According to r2SCAN+rVV10, monoclinic (P21/c) ZrO2 with Y on 6.25% of the cation sites and Nb on 6.25% of the cation sites (clamped to the polar phase's (001) plane at +2% biaxial strain, in its own lowest orientation, one quasi-random Zr28Y2Nb2O64 cell) (remark: not checked against measurements) has an energy difference from the polar Pca2_1 film, E − E$_{film}$(Pca2_1) of -56.7 meV per formula unit.